formula	case	method	remark	result
bare TiN(100)	reaction [C7H6O]* + Mo(CO)6 → [C7H6O]Mo(CO)5* + CO at a full inhibitor layer of benzaldehyde (bound by benzaldehyde → benzaldehyde*; 2.2 per nm²), 1.78 nm² cell, gas at 10 Pa	transition-state theory on r2SCAN+rVV10	not checked against measurements; a higher saddle may lie on the way; no saddle was found; the products lie above the transition state; with estimated vibrations	decadic logarithm of the reaction probability per incident molecule at 250 °C -8.2
bare W(110)	reaction Si2Cl6 → Si(SiCl3)Cl2* + Cl* at a full inhibitor layer of (dimethylamino)trimethylsilane (bound by SiMe3(NMe2) → SiC5H14N* + ½ H2; 2.0 per nm²), 1.48 nm² cell, gas at 10 Pa	transition-state theory on r2SCAN+rVV10	not checked against measurements; from a constrained structure, not a true saddle; the inhibitors move aside, over an unknown barrier; the top may be a constrained point on the way into the layer; with estimated vibrations	decadic logarithm of the reaction probability per incident molecule at 400 °C -8.4
Ru(0001) surface covered by a quarter monolayer of oxygen on hcp sites in a (2×2) pattern	reaction MoO2Cl2 → MoO2Cl* + Cl* at a full inhibitor layer of (dimethylamino)trimethylsilane (bound by SiMe3(NMe2) → SiC3H9* + C2H6N*; 1.1 per nm²), less one molecule per cell,, lateral cell area 1.76 nm², under 10 Pa of gas	transition-state theory on optB88-vdW//r2SCAN+rVV10	not checked against measurements; an upper limit; with estimated vibrations	decadic logarithm of the reaction probability per incident molecule at 400 °C 0.0
bare molybdenum(110)	reaction MoF6 → MoF4* + F* + F* at a full inhibitor layer of ethanol (bound by EtOH → C2H5O* + ½ H2; 5.9 per nm²), lateral cell area 1.54 nm², under 10 Pa of gas	transition-state theory on optB88-vdW//r2SCAN+rVV10	not checked against measurements; an upper limit; the inhibitors move aside, over an unknown barrier; with estimated vibrations	decadic logarithm of the reaction probability per incident molecule at 400 °C 0.0
hydroxylated (0001) face of hexagonal La2O3 at an areal OH density of 10.0 nm⁻²	reaction [C4H9S]* + Ru(EtCp)2 → EtCp* + [C4H9S]Ru(EtCp) (Ru(EtCp)2 = bis(ethylcyclopentadienyl)ruthenium) at a full inhibitor layer of butanethiol (bound by BuSH + OH* → C4H9S* + H2O; 5.8 per nm²), lateral cell area 1.20 nm², under 10 Pa of gas	transition-state theory on HSE06-D3(BJ)//r2SCAN+rVV10	not checked against measurements; from a constrained structure, not a true saddle; the slab has a lower form; the surface has many forms, and lower ones may exist; with estimated vibrations	decadic logarithm of the reaction probability per incident molecule at 250 °C -105.4
model native oxide of W: a-WO3, 4.1 OH nm⁻²	reaction Mo(PhEt)2 → Mo(PhEt)* + PhEt (Mo(PhEt)2 = bis(ethylbenzene)molybdenum), lateral cell area 1.46 nm², under 10 Pa of gas	transition-state theory on optB88-vdW//r2SCAN+rVV10	r2SCAN+rVV10 missed its lab check on sticking probabilities; a lower path may exist; an upper limit; from a constrained structure, not a true saddle; its electronic state is in doubt; one patch of a glass that a learned potential made; with estimated vibrations	decadic logarithm of the reaction probability per incident molecule at 250 °C -0.1
hydroxylated m-HfO2(-111) (2.3 terminal OH/nm², 2.3 bridging OH/nm²)	reaction O-[C3H9Si]* + Ru(EtCp)2 → O-Ru(EtCp)* + [C3H9Si]EtCp (Ru(EtCp)2 = bis(ethylcyclopentadienyl)ruthenium) at a full inhibitor layer of (dimethylamino)trimethylsilane (bound by SiMe3(NMe2) + H* → SiC3H9* + C2H7N; 3.1 per nm²), lateral cell area 1.31 nm², under 10 Pa of gas	transition-state theory on optB88-vdW//r2SCAN+rVV10	not checked against measurements; from a constrained structure, not a true saddle; with estimated vibrations	decadic logarithm of the reaction probability per incident molecule at 250 °C -54.9
amorphous RuO2 film on Ru(0001) bearing 3.8 OH/nm² (model of the native oxide on Ru)	reaction O-H* + Hf(NMe2)4 → O-Hf(NMe2)3* + HNMe2 (Hf(NMe2)4 = tetrakis(dimethylamido)hafnium) at a full inhibitor layer of bis(dimethylamino)dimethylsilane (bound by SiMe2(NMe2)2 + H* → SiC4H12N* + C2H7N; 1.9 per nm²), less one molecule per cell,, lateral cell area 1.57 nm², under 10 Pa of gas	transition-state theory on optB88-vdW//r2SCAN+rVV10	not checked against measurements; from a constrained structure, not a true saddle; its electronic state is in doubt; one patch of a glass that a learned potential made; the products lie above the transition state; with estimated vibrations	decadic logarithm of the reaction probability per incident molecule at 250 °C 0.0
a-Si3N4 with an areal density of 4.3 per nm² for NH2 and 4.3 per nm² for NH	reaction C11H19O2* + H2O → Hthd + OH* at a full inhibitor layer of 2,2,6,6-tetramethyl-3,5-heptanedione (enol) (bound by Hthd + NH2* → C11H19O2* + NH3; 1.7 per nm²), lateral cell area 1.16 nm², under 10 Pa of gas	transition-state theory on optB88-vdW//r2SCAN+rVV10	r2SCAN+rVV10 missed its lab check on layers' densities and losses; its edge-sharing tetrahedra may be unusually reactive; one patch of a glass that a learned potential made; the slab has a lower form	decadic logarithm of the reaction probability per incident molecule at 250 °C -10.7
bare C54-TiSi2(001) slab	reaction MoO2Cl2 → MoO2Cl* + Cl* at a full inhibitor layer of bis(dimethylamino)dimethylsilane (bound by SiMe2(NMe2)2 → SiC4H12N* + C2H6N*; 1.3 per nm²), lateral cell area 1.57 nm², under 10 Pa of gas	transition-state theory on rev-vdW-DF2//r2SCAN+rVV10	not checked against measurements; an upper limit; the slab has a lower form; with estimated vibrations	decadic logarithm of the reaction probability per incident molecule at 400 °C 0.0
hydroxylated rutile-type SnO2(110) with 4.7 μ1-OH and 4.7 μ2-OH per nm²	reaction O-H* + Ru(EtCp)2 → O-Ru(EtCp)* + EtCpH (Ru(EtCp)2 = bis(ethylcyclopentadienyl)ruthenium), lateral cell area 1.29 nm², under 10 Pa of gas	transition-state theory on optB88-vdW//r2SCAN+rVV10	r2SCAN+rVV10 missed its lab check on sticking probabilities; sensitive to the slab's thickness	decadic logarithm of the reaction probability per incident molecule at 250 °C -11.7
amorphous SiO2 surface with an OH density of 4.1 nm⁻² and chemisorbed O-Co(CO)2* formed when CoCp(CO)2 reacts at O-H* and releases CpH	reaction Co(CO)2* + H2 → Co(CO)(H2)* + CO, lateral cell area 1.45 nm², under 10 Pa of gas	transition-state theory on ωB97M-V//r2SCAN+rVV10	not checked against measurements; a lower path may exist; no saddle was found; one patch of a glass that a learned potential made; the precursor's own reaction is doubtful; the slab has a lower form	decadic logarithm of the reaction probability per incident molecule at 250 °C -8.3